DFT results

(La, Nb)-codoped t-ZrO2 (P42/nmc) with dopants on 6.25% and 6.25% of cation sites, respectively, epitaxially strained to the (001) plane of the polar phase at -2% biaxial strain, in its own lowest-energy orientation, single Zr28La2Nb2O64 SQS
functional: LDA
remark: the same calculation in r2SCAN+rVV10 missed its lab check
direction-averaged clamped-strain static permittivity: 36.8
static dielectric constant ε_33 along the film normal (fixed strain, 4-fold axis along the normal): 27.7
minimum principal value of the static relative permittivity tensor at fixed strain: 27.6
intermediate principal static κ at fixed strain: 32.2
highest principal component of the static clamped-strain permittivity: 50.7

monoclinic P21/c Hf0.5Zr0.5O2 with 9.38% cation-site Be doping and 4.69% of O sites vacant for charge compensation, zero external stress, random alloy modelled by one Zr15Hf14Be3O61 SQS
functional: r2SCAN+rVV10
direction-averaged clamped-strain static permittivity: 17.0
minimum principal value of the static relative permittivity tensor at fixed strain: 14.9
intermediate principal static κ at fixed strain: 17.5
highest principal component of the static clamped-strain permittivity: 18.5

Ti-substituted Pca2₁ Hf0.5Zr0.5O2, 6.25% of cation sites, (111) film, equibiaxial strain +2%, one SQS realization, cell contents Hf15Zr15Ti2O64
functional: r2SCAN+rVV10
remark: not checked against measurements
direction-averaged clamped-strain static permittivity: 27.9
clamped out-of-plane dielectric constant of the film (static): 26.4
average high-frequency dielectric constant ε_∞: 4.98
static relative permittivity ε_r along the long axis a at constant strain: 22.6
static dielectric constant along b at fixed strain: 30.2
static relative permittivity ε_r along the polar c-axis at constant strain: 30.9

P42/nmc tetragonal Hf0.5Zr0.5O2, Gd on 12.5% of cation sites, compensating O vacancies on 3.12% of O sites, epitaxially strained to the (001) plane of the polar phase at -2% biaxial strain, in its own lowest-energy orientation, single Hf14Zr14Gd4O62 SQS
functional: r2SCAN+rVV10
remark: this method missed its lab check; the tetragonal cell is distorted, and is tetragonal only on average; nearer to cubic than to tetragonal
direction-averaged clamped-strain static permittivity: 26.9
static dielectric constant ε_33 along the film normal (fixed strain, 4-fold axis along the normal): 23.4
minimum principal value of the static relative permittivity tensor at fixed strain: 23.1
intermediate principal static κ at fixed strain: 27.1
highest principal component of the static clamped-strain permittivity: 30.6

m-phase ZrO2 (P21/c) with a titanium content of 12.5% of all cations, epitaxially strained to the (001) plane of the polar phase at -2% biaxial strain, in its own lowest-energy orientation, single Zr28Ti4O64 SQS
functional: LDA
remark: not checked against measurements
direction-averaged clamped-strain static permittivity: 20.6
strain-clamped static relative permittivity normal to the film, longest cell axis out of plane and unique twofold axis in plane: 16.6
average high-frequency dielectric constant ε_∞: 5.60
minimum principal value of the static relative permittivity tensor at fixed strain: 16.4
intermediate principal static κ at fixed strain: 22.1
highest principal component of the static clamped-strain permittivity: 23.2

monoclinic P21/c Hf0.5Zr0.5O2 with 12.5% cation-site Ga doping and 3.12% of O sites vacant for charge compensation, zero external stress, random alloy modelled by one Hf14Zr14Ga4O62 SQS
functional: r2SCAN
direction-averaged clamped-strain static permittivity: 18.3
minimum principal value of the static relative permittivity tensor at fixed strain: 16.0
intermediate principal static κ at fixed strain: 18.5
highest principal component of the static clamped-strain permittivity: 20.3

perovskite-structured SrTiO3, (001) film at +2% biaxial strain, space group Ima2, pseudocubic axes a ≤ b, single domain at 0 K and fixed strain
functional: PBEsol
remark: the same calculation in r2SCAN+rVV10 missed its lab check; the cell is polar, so this may be a frozen ferroelectric's response; omits the quantum motion that keeps real SrTiO3 non-polar
avg. static dielectric constant κ: 77.9
static dielectric constant perpendicular to the film: 106
a-axis static dielectric constant: 63.5
static permittivity ε_b: 64.6
static permittivity ε_c: 106

polar orthorhombic (Pca21) Hf0.5Zr0.5O2 with Ce on 12.5% of the cation sites, stress-free, one quasi-random Hf14Zr14Ce4O64 cell
functional: HSE06
direction-averaged clamped-strain static permittivity: 25.3
static relative permittivity ε_r along the long axis a at constant strain: 21.5
static dielectric constant along b at fixed strain: 26.6
static relative permittivity ε_r along the polar c-axis at constant strain: 27.8

ZrO2 in the polar orthorhombic Pca2_1 structure doped with Ge at 3.12% of cation sites and containing uncompensated O vacancies at 3.12% of O sites, zero external stress, random alloy modelled by one Zr31GeO62 SQS
functional: PBEsol
remark: not checked against measurements
direction-averaged clamped-strain static permittivity: 26.8
average high-frequency dielectric constant ε_∞: 5.81
static relative permittivity ε_r along the long axis a at constant strain: 22.5
static dielectric constant along b at fixed strain: 29.4
static relative permittivity ε_r along the polar c-axis at constant strain: 28.6

(Ca, Nb)-codoped t-ZrO2 (P42/nmc) with dopants on 3.12% and 6.25% of cation sites, respectively, zero external stress, random alloy modelled by one Zr29Nb2CaO64 SQS
functional: LDA
remark: the same calculation in r2SCAN+rVV10 missed its lab check
direction-averaged clamped-strain static permittivity: 37.4
minimum principal value of the static relative permittivity tensor at fixed strain: 23.8
intermediate principal static κ at fixed strain: 43.4
highest principal component of the static clamped-strain permittivity: 45.0

rutile TiO2 with 6 Zr for Ti in 8 formula units, one quasi-random cell, stress-free, space group Cm, the ideal rutile cell's axes a ≤ b, single domain at 0 K and fixed strain
functional: LDA
remark: the same calculation in r2SCAN+rVV10 missed its lab check; the cell is polar, so this may be a frozen ferroelectric's response; undoped rutile TiO2 comes out much too soft
avg. static dielectric constant κ: 46.4
a-axis static dielectric constant: 48.0
static permittivity ε_b: 48.0
static permittivity ε_c: 43.0

m-phase Hf0.5Zr0.5O2 (P21/c), W dopant at 6.25% of cation sites, compensating cation vacancies at 3.12% of cation sites, zero external stress, random alloy modelled by one Zr15Hf14W2O64 SQS
functional: PBEsol
direction-averaged clamped-strain static permittivity: 20.6
minimum principal value of the static relative permittivity tensor at fixed strain: 16.7
intermediate principal static κ at fixed strain: 21.7
highest principal component of the static clamped-strain permittivity: 23.2

periodic (110) heterostructure of alternating B1-phase SrO and BaO layers, 3 and 1 cation planes in turn, stress-free, space group Pmmm, pseudocubic axes a ≤ b, single domain at 0 K and fixed strain
functional: r2SCAN+rVV10 with PBEsol's Born charges and ε∞
remark: not checked against measurements
avg. static dielectric constant κ: 27.3
static ε_r normal to the layers: 23.7
a-axis static dielectric constant: 28.2
static permittivity ε_b: 28.2
static permittivity ε_c: 25.5

Zr-substituted rutile TiO2 (1 Zr_Ti per 8-f.u. cell), coherent (101) epitaxy on SnO2, film symmetry P1, undistorted rutile basis, one domain at 0 K with the strain frozen
functional: PBEsol
remark: the same calculation in r2SCAN+rVV10 missed its lab check; for one orientation of the dopants; the cell is polar, so this may be a frozen ferroelectric's response; undoped rutile TiO2 comes out much too soft
avg. static dielectric constant κ: 106
static dielectric constant perpendicular to the film: 127
a-axis static dielectric constant: 72.9
static permittivity ε_b: 77.6
static permittivity ε_c: 167

polar orthorhombic (Pca21) ZrO2 with Y on 6.25% of the cation sites, Ge on 3.12% of the cation sites and compensating vacancies on 1.56% of the O sites, stress-free, one quasi-random Zr29Y2GeO63 cell
functional: r2SCAN+rVV10
direction-averaged clamped-strain static permittivity: 26.6
static relative permittivity ε_r along the long axis a at constant strain: 21.3
static dielectric constant along b at fixed strain: 27.1
static relative permittivity ε_r along the polar c-axis at constant strain: 31.4

P42/nmc tetragonal ZrO2, In on 6.25% of cation sites, compensating O vacancies on 1.56% of O sites, epitaxially strained to the (111) plane of the polar phase at 0% biaxial strain, in its own lowest-energy orientation, single Zr30In2O63 SQS
functional: PBEsol
remark: the same calculation in r2SCAN+rVV10 missed its lab check
direction-averaged clamped-strain static permittivity: 51.1
out-of-plane static dielectric constant (constant strain, fourfold axis ~55° from the surface normal): 50.9
minimum principal value of the static relative permittivity tensor at fixed strain: 20.5
intermediate principal static κ at fixed strain: 64.1
highest principal component of the static clamped-strain permittivity: 68.7

P42/nmc tetragonal Hf0.5Zr0.5O2, Lu on 18.8% of cation sites, compensating O vacancies on 4.69% of O sites, zero external stress, random alloy modelled by one Hf13Zr13Lu6O61 SQS
functional: LDA
remark: the same calculation in r2SCAN+rVV10 missed its lab check; nearer to cubic than to tetragonal
direction-averaged clamped-strain static permittivity: 30.1
minimum principal value of the static relative permittivity tensor at fixed strain: 28.0
intermediate principal static κ at fixed strain: 28.0
highest principal component of the static clamped-strain permittivity: 34.4

dysprosium-doped HfO2 in the polar Pca2_1 phase, Dy on 12.5% of cation sites with compensating V_O on 3.12% of O sites, zero external stress, random alloy modelled by one Hf28Dy4O62 SQS
functional: r2SCAN+rVV10
direction-averaged clamped-strain static permittivity: 22.0
static relative permittivity ε_r along the long axis a at constant strain: 19.2
static dielectric constant along b at fixed strain: 22.1
static relative permittivity ε_r along the polar c-axis at constant strain: 24.7

8-formula-unit CaTiO3 perovskite supercell with 2 La substituted for Ca and 2 Al for Ti, single stress-free SQS, space group P1, pseudocubic axes a ≤ b ≤ c, single-domain response at 0 K and constant strain
functional: LDA
remark: the same calculation in r2SCAN+rVV10 missed its lab check; the perovskite cell's tilts and polarity may come from its cation order; the cell is polar, so this may be a frozen ferroelectric's response; r2SCAN+rVV10 overestimates undoped CaTiO3's permittivity
avg. static dielectric constant κ: 75.4
a-axis static dielectric constant: 70.2
static permittivity ε_b: 72.5
static permittivity ε_c: 83.7

Si-substituted rutile TiO2 (1 Si_Ti per 8-f.u. cell), coherent (101) epitaxy on MoO2, film symmetry P1, undistorted rutile basis, one domain at 0 K with the strain frozen
functional: LDA
remark: the same calculation in r2SCAN+rVV10 missed its lab check; the cell is polar, so this may be a frozen ferroelectric's response; undoped rutile TiO2 comes out much too soft
avg. static dielectric constant κ: 88.5
static dielectric constant perpendicular to the film: 61.3
a-axis static dielectric constant: 80.8
static permittivity ε_b: 94.5
static permittivity ε_c: 90.1

P42/nmc tetragonal HfO2, Co on 3.12% of cation sites, compensating O vacancies on 1.56% of O sites, zero external stress, random alloy modelled by one Hf31CoO63 SQS
functional: LDA
remark: the same calculation in r2SCAN+rVV10 missed its lab check; the cell is held, and may deform if free; linear only in small fields; functionals disagree widely
direction-averaged clamped-strain static permittivity: 57.2
minimum principal value of the static relative permittivity tensor at fixed strain: 19.1
intermediate principal static κ at fixed strain: 75.8
highest principal component of the static clamped-strain permittivity: 76.5

anatase TiO2 with 1 Nd for Ti and 1 Ta for Ti in 8 formula units, lowest arrangement found, stress-free, space group P1, the ideal anatase cell's axes a ≤ b, single domain at 0 K and fixed strain
functional: r2SCAN+rVV10 with PBEsol's Born charges and ε∞
remark: this method missed its lab check; the cell is polar, so this may be a frozen ferroelectric's response
avg. static dielectric constant κ: 44.8
a-axis static dielectric constant: 45.7
static permittivity ε_b: 63.7
static permittivity ε_c: 25.0

polar orthorhombic (Pca21) ZrO2 with Ca on 3.12% of the cation sites and compensating vacancies on 1.56% of the O sites, stress-free, one quasi-random Zr31CaO63 cell
functional: r2SCAN+rVV10
direction-averaged clamped-strain static permittivity: 25.1
static relative permittivity ε_r along the long axis a at constant strain: 21.3
static dielectric constant along b at fixed strain: 26.2
static relative permittivity ε_r along the polar c-axis at constant strain: 27.7

monoclinic (P21/c) HfO2 with Si on 12.5% of the cation sites, with the dopants filling adjacent cation planes in turn, normal to the polar phase's a axis, stress-free, Hf28Si4O64 cell
functional: HSE06
direction-averaged clamped-strain static permittivity: 17.5
minimum principal value of the static relative permittivity tensor at fixed strain: 14.3
intermediate principal static κ at fixed strain: 18.7
highest principal component of the static clamped-strain permittivity: 19.5

monoclinic P21/c HfO2 with 6.25% cation-site Al doping and 1.56% of O sites vacant for charge compensation, epitaxially strained to the (111) plane of the polar phase at -1% biaxial strain, in its own lowest-energy orientation, single Hf30Al2O63 SQS
functional: PBEsol
remark: not checked against measurements; the monoclinic phase is strongly distorted
direction-averaged clamped-strain static permittivity: 23.3
clamped out-of-plane static permittivity, long axis ≈55° and twofold axis ≈55° from the film normal, normal within its acute angle: 21.6
average high-frequency dielectric constant ε_∞: 4.86
minimum principal value of the static relative permittivity tensor at fixed strain: 16.1
intermediate principal static κ at fixed strain: 23.2
highest principal component of the static clamped-strain permittivity: 30.7

perovskite-structured KTaO3, (001) film coherently strained by -1% in plane, P4mm, pseudocubic frame with a ≤ b, monodomain at 0 K and fixed strain
functional: LDA
remark: the same calculation in r2SCAN+rVV10 missed its lab check; functionals disagree over twofold along one direction; functionals disagree on how polar it is; the cell is polar, so this may be a frozen ferroelectric's response; the soft mode is very sensitive to the pseudopotentials
avg. static dielectric constant κ: 205
static dielectric constant perpendicular to the film: 458
a-axis static dielectric constant: 77.9
static permittivity ε_b: 77.9
static permittivity ε_c: 458

polar orthorhombic (Pca21) ZrO2 with Y on 6.25% of the cation sites and Nb on 6.25% of the cation sites, (001) film at +2% biaxial strain, one quasi-random Zr28Y2Nb2O64 cell
functional: r2SCAN
remark: not checked against measurements
direction-averaged clamped-strain static permittivity: 30.4
clamped out-of-plane dielectric constant of the film (static): 33.0
average high-frequency dielectric constant ε_∞: 5.03
static relative permittivity ε_r along the long axis a at constant strain: 22.6
static dielectric constant along b at fixed strain: 35.5
static relative permittivity ε_r along the polar c-axis at constant strain: 33.0

P42/nmc tetragonal ZrO2, Y on 12.5% of cation sites, compensating O vacancies on 3.12% of O sites, zero external stress, random alloy modelled by one Zr28Y4O62 SQS
functional: LDA
remark: the same calculation in r2SCAN+rVV10 missed its lab check
direction-averaged clamped-strain static permittivity: 32.2
minimum principal value of the static relative permittivity tensor at fixed strain: 26.7
intermediate principal static κ at fixed strain: 34.2
highest principal component of the static clamped-strain permittivity: 35.8

scandium-doped ZrO2 in the polar Pca2_1 phase, Sc on 6.25% of cation sites with compensating V_O on 1.56% of O sites, zero external stress, random alloy modelled by one Zr30Sc2O63 SQS
functional: LDA
direction-averaged clamped-strain static permittivity: 24.5
static relative permittivity ε_r along the long axis a at constant strain: 21.0
static dielectric constant along b at fixed strain: 26.0
static relative permittivity ε_r along the polar c-axis at constant strain: 26.6

monoclinic (P21/c) Hf0.5Zr0.5O2 with B on 6.25% of the cation sites and compensating vacancies on 1.56% of the O sites, stress-free, one quasi-random Hf15Zr15B2O63 cell
functional: r2SCAN+rVV10
direction-averaged clamped-strain static permittivity: 17.5
minimum principal value of the static relative permittivity tensor at fixed strain: 15.1
intermediate principal static κ at fixed strain: 18.1
highest principal component of the static clamped-strain permittivity: 19.3

Ca-substituted perovskite SrTiO3 (5 Ca on Sr sites per 8 formula units), one quasi-random cell, stress-free, space group Pm, pseudocubic axes a ≤ b ≤ c, single domain at 0 K and fixed strain
functional: r2SCAN+rVV10 with PBEsol's Born charges and ε∞
remark: this method missed its lab check; the perovskite cell's tilts and polarity may come from its cation order; the cell is polar, so this may be a frozen ferroelectric's response; omits the quantum motion that keeps real SrTiO3 non-polar
avg. static dielectric constant κ: 209
a-axis static dielectric constant: 338
static permittivity ε_b: 146
static permittivity ε_c: 143

tetragonal (P42/nmc) Hf0.5Zr0.5O2 with Ca on 3.12% of the cation sites and compensating vacancies on 1.56% of the O sites, clamped to the polar phase's (001) plane at -1% biaxial strain, in its own lowest orientation, one quasi-random Zr16Hf15CaO63 cell
functional: LDA
remark: the same calculation in r2SCAN+rVV10 missed its lab check
direction-averaged clamped-strain static permittivity: 41.5
static ε^S_33 in the film frame, with the fourfold axis in the film plane: 53.8
minimum principal value of the static relative permittivity tensor at fixed strain: 20.3
intermediate principal static κ at fixed strain: 49.8
highest principal component of the static clamped-strain permittivity: 54.4